DFT results

According to HISS, near-interfacial V_O with a neighboring 2 O → 2 N substitution in the a-SiO₂/a-InGaZnO₄ stack (model 2) (distance from interface 2 into the amorphous InGaZnO₄: 0.5 Å) (remark: one site in one model; a metastable level in HSE06; the glass itself may hold the carrier; involves a charge at which two N have bonded as N2 or its anion; a nearby site is lower; a lower state of another sort isn't counted; the defect moves or rebonds away from this site; includes a wider rearrangement of the stack; an unsure charge correction; the same calculation in HSE06 missed its lab check) has a transition level above valence band of amorphous InGaZnO4 (+3/+2) of 2.67 eV.